First-principles data

We ran BEEF-vdW on rev-vdW-DF2 geometries on an ordered monolayer of the phosphonic acid C4H11O3P (R-PO(OH)2 → RPO3* + H2, R = butyl) on pristine Cu(111) (4.55 molecules per nm², 1 per cell) (remark: this kind of calculation missed its lab check; such changes were mostly too negative) and found that its work function shift ΔΦ on coating is -0.94 eV.

When an ordered monolayer of the carboxylic acid C7H6O2 (R-COOH → RCOO* + H*, R = phenyl, H* on a surface anion) on adsorbate-free monoclinic HfO2(-111) surface (2.29 molecules per nm², 1 per cell) is calculated with optB88-vdW on rev-vdW-DF2 geometries (remark: this kind of calculation missed its lab check; such changes were mostly too negative), the ΔWF upon coating (vacuum-level offset, band bending not included) is -1.88 eV.